Calculated properties

* AlZn2PdLa [Imm2, orthorhombic]: r2SCAN meta-GGA calculated bandgap 0.00 eV
* HfRhIrCu [Pmmm]: r2SCAN meta-GGA single-crystal elastic constant C11 312 GPa, single-crystal elastic constant C12 179 GPa, single-crystal elastic constant C13 206 GPa, single-crystal elastic constant C22 319 GPa, single-crystal elastic constant C23 158 GPa, single-crystal elastic constant C33 324 GPa
* PdSb [P2_1/m, monoclinic]: r2SCAN meta-GGA unscreened plasma frequency 6.69 eV, rms electron group velocity at EF 8.45 ×10⁵ m/s, figure of merit ρ0λ 10.1 ×10⁻¹⁶ Ω m², lowest plasma frequency ωp 5.62 eV, ħω_p (max) 7.48 eV, product of bulk resistivity and mean free path (ρ0λ) along the optimal axis 8.40 ×10⁻¹⁶ Ω m²
* BiTlLi2Br6 [R-3, rhombohedral]: r2SCAN + SOC VB spin splitting 0.00 meV, valence-band spin-splitting constant 0.00 eV Å, spin splitting ΔCB 0.00 meV, spin-splitting parameter α of the conduction band 0.00 eV Å
* ULuSr2O6 [Fm-3m, cubic]: r2SCAN+U shifted to the HSE06 gap photon energy at which the direct absorption coefficient reaches 10 μm⁻¹ 5.36 eV, direct absorption coefficient at 589 nm 0.00 per μm, ideal solar cell efficiency for a 0.5 μm thick absorber with direct absorption only 0.0 %
* C12H8BrF3N2O3 [P-1, triclinic]: r2SCAN + SOC VB spin splitting 0.00 meV, valence-band spin-splitting constant 0.00 eV Å, spin splitting ΔCB 0.00 meV, spin-splitting parameter α of the conduction band 0.00 eV Å
* Tl2NiPu3O12 [C2/m]: r2SCAN meta-GGA ΔEf -2.03 eV/atom
* Pt2MnTi [P4/mmm, tetragonal]: r2SCAN meta-GGA avg. Im ε_inter for λ from 800 to 2500 nm 20